First-principles data

## Mn2CoAl (F-43m), -3% biaxial strain in the (110) plane
r2SCAN results
remark: doubtful: the run may have ended in a false, metastable or unconverged electronic or spin state
highest spin magnetic moment among all atomic sites: 3.618 Bohr magnetons

## Y3Al (Pm-3m)
PBEsol results
volume per atom: 26.1 Å^3/atom

## BaScSe<sub>2</sub> (R-3m)
HSE06 results
formation energy from the elements: -1.95 eV/atom

## MgB<sub>2</sub>Se<sub>2</sub>S<sub>2</sub> (Cm)
PBEsol results
v<sub>t</sub> (polycrystal): 2.576 km/s
Debye temperature derived from elastic moduli: 322.8 K

## LiRuBi<sub>2</sub>O<sub>6</sub> (R3)
PBEsol results
remark: not the ground state
B<sub>0</sub>: 74 GPa

## HfCr<sub>2</sub>SiC<sub>4</sub> (P3m1)
MACE-MPA-0 (machine-learned potential) results
B<sub>0</sub>: 162 GPa

## In3GaN4 (I-42m), +1% biaxial strain in the (001) plane
B3LYP results
calculated E<sub>g</sub>: 1.25 eV

## K<sub>2</sub>BiO<sub>3</sub>F (I4mm)
SevenNet-0 (machine-learned potential) results
volume per atom: 17.9 Å^3/atom

## InGaAl3N5 (R3m), +1.5% biaxial strain in the (0001) plane
LDA results
calculated E<sub>g</sub>: 1.53 eV

## CsCaBN<sub>2</sub> (I-4m2)
PET-MAD-S 1.6 (machine-learned potential) results
volume per atom: 24.5 Å^3/atom

## SrCe<sub>3</sub>Hg<sub>4</sub> (Im-3m)
LDA results
net magnetization: 0.39 μB per atom

## BaTa2As2O11 (R-3m), -1.2% biaxial strain in the (11-20) plane
r2SCAN results
unit cell dimension a: 5.418 angstrom
cell parameter along the c axis: 28.61 angstrom
density ρ: 5.598 g/cc
nearest-neighbor distance averaged over all atoms: 1.814 angstrom
maximum first-shell bond length around oxygen: 1.888 angstrom
lattice strain Δd/d<sub>0</sub> of the (11-20) planes: 0.766 %

## In<sub>3</sub>NPAs (P3m1)
PBEsol results
volume per atom: 22.7 Å^3/atom

## Cu<sub>5</sub>Ge (Cmmm)
HSE06 results
formation energy from the elements: -0.01 eV/atom

## InAlSb2 (P-4m2), at 1 GPa
r2SCAN results
unit cell dimension a: 4.472 angstrom
cell parameter along the c axis: 6.320 angstrom
density ρ: 5.062 g/cc
nearest-neighbor distance averaged over all atoms: 2.709 angstrom
shortest Sb–neighbor distance in the first coordination shell: 2.678 angstrom
maximum first-shell bond length around antimony: 2.801 angstrom

## Ba<sub>4</sub>P<sub>2</sub>O (Cmce)
PBEsol+D3(BJ) results
remark: doubtful: it includes the strain energy of another functional's geometry
formation energy from the elements: -1.54 eV/atom

## BiSbSSe<sub>2</sub> (P3m1), lattice parameters set to InSbSSe<sub>2</sub> values
evGW@r2SCAN results
calculated E<sub>g</sub>: 0.33 eV

## Ti<sub>3</sub>VCN (Imm2)
HSE06 results
DOS near E<sub>F</sub> (about ±0.2 eV): 0.354 states/eV per atom

## Sn3Si2 (R3m)
HSE06 results
calculated E<sub>g</sub>: 0.26 eV

## molybdenum trisulfide (Imma)
HISS results
DOS near E<sub>F</sub> (about ±0.2 eV): 0.471 states/eV per atom

## MgTl<sub>2</sub>ZnF<sub>6</sub> (Fm-3m)
HSE06 results
calculated E<sub>g</sub>: 5.15 eV

## Fe<sub>2</sub>PtPd (P4/mmm), under biaxial strain of +0.8% in the (001) plane
PBEsol results
lowest ω<sub>opt</sub>(Γ) (< 0 if imaginary): 112.6 cm^-1

## BaMgTe<sub>2</sub> (R3m)
r2SCAN results
calculated E<sub>g</sub>: 1.78 eV

## bismuth telluride (R-3c)
HSE06 results
remark: doubtful
calculated minimum direct band gap: 1.145 eV
experiment: Bi2Te3 (R-3m): smallest direct gap 0.18 eV